La$_{2}$O$_{4}$Sr (space group I-42d, no. 122) / r²SCAN / bulk elastic modulus: 106 GPa
low-temperature orthorhombic CuLa$_{2}$O$_{4}$ / r²SCAN+U / bulk elastic modulus: 134 GPa; vs measured: bulk modulus = 113 GPa (single crystal, 297 K, from the measured stiffnesses, resonant ultrasound)
CGa$_{3}$Ta$_{4}$W (space group P6$_{3}$22, no. 182) / r²SCAN / bulk elastic modulus: 219 GPa
K$_{3}$Ni$_{5}$O$_{10}$ (space group Cm, no. 8) / r²SCAN+U / bulk elastic modulus: 97 GPa
AlOs$_{4}$Si$_{3}$ (space group P4/mmm, no. 123) / GGA-PBEsol / bulk elastic modulus: 294 GPa
RhScSi (space group Pnma, no. 62) / GGA-PBEsol / bulk elastic modulus: 161 GPa
Al$_{3}$GeN$_{5}$Zn (space group P222$_{1}$, no. 17) / r²SCAN / bulk elastic modulus: 202 GPa
Ge$_{5}$Ir$_{3}$Mg$_{2}$ (space group I-43m, no. 217) / r²SCAN / bulk elastic modulus: 149 GPa
As$_{4}$SiZn$_{3}$ (space group I-42m, no. 121) / r²SCAN+rVV10 / bulk elastic modulus: 72 GPa
O$_{8}$Pt$_{2}$SnZn$_{2}$ (space group Pm, no. 6) / r²SCAN / bulk elastic modulus: 193 GPa
CaNiCo2O6 (space group Cmcm) / r²SCAN+rVV10 / bulk elastic modulus: 135 GPa
CaN$_{2}$Ta (space group R-3m, no. 166) / r²SCAN / bulk elastic modulus: 214 GPa
Al$_{3}$Co$_{2}$ (space group I4/mmm, no. 139) / r²SCAN / bulk elastic modulus: 161 GPa
Co$_{2}$Ni$_{4}$Ta$_{3}$Zn$_{3}$ (space group P-3m1, no. 164) / r²SCAN / bulk elastic modulus: 202 GPa
SrIr2O6 (space group C2/m) / r²SCAN / bulk elastic modulus: 105 GPa
Ba$_{2}$K$_{3}$N (space group P-3m1, no. 164) / r²SCAN / bulk elastic modulus: 10 GPa
NaCl-type SSn / r²SCAN / bulk elastic modulus: 58 GPa; vs measured: SSn (alpha): bulk modulus = 36.6 GPa
hexagonal Pd$_{2}$Si / GGA-PBEsol / bulk elastic modulus: 204 GPa
wurtzite MnO (space group P6$_{3}$mc, no. 186) / r²SCAN / bulk elastic modulus: 118 GPa; vs measured: MnO (manganosite, periclase group, Fm-3m): bulk modulus = 142 GPa (adiabatic, from compression data, Birch-Murnaghan fit)
In$_{3}$S$_{3}$Se (space group R3m, no. 160) / r²SCAN+rVV10 / bulk elastic modulus: 43 GPa
HNa$_{3}$Se (space group Pm-3m, no. 221) / r²SCAN / bulk elastic modulus: 29 GPa
AlAs$_{2}$BeK (space group I-4m2, no. 119) / r²SCAN+rVV10 / bulk elastic modulus: 40 GPa
Sn2GeN4 (space group Fd-3m) / r²SCAN / bulk elastic modulus: 203 GPa
O$_{4}$SnZr (space group Pmn2$_{1}$, no. 31) / r²SCAN / bulk elastic modulus: 209 GPa
Heusler-type Mn$_{3}$Si / r²SCAN / bulk elastic modulus: 194 GPa
Al$_{4}$Sc$_{3}$Se (space group P4/mmm, no. 123) / r²SCAN / bulk elastic modulus: 84 GPa
PtTe (space group P6$_{3}$/mmc, no. 194) / GGA-PBEsol / bulk elastic modulus: 138 GPa
Cr3Al2Ge4 (space group C2) / r²SCAN / bulk elastic modulus: 95 GPa
Cd$_{2}$I$_{2}$Te (space group R-3m, no. 166) / r²SCAN+D4 / bulk elastic modulus: 22 GPa
PdSn$_{2}$Yb (space group Cmcm, no. 63) / r²SCAN / bulk elastic modulus: 75 GPa
Hf$_{3}$O$_{16}$V$_{4}$ (space group P-1, no. 2) / r²SCAN+U / bulk elastic modulus: 142 GPa
O$_{6}$Pt$_{2}$Ti (space group P-31m, no. 162) / r²SCAN / bulk elastic modulus: 236 GPa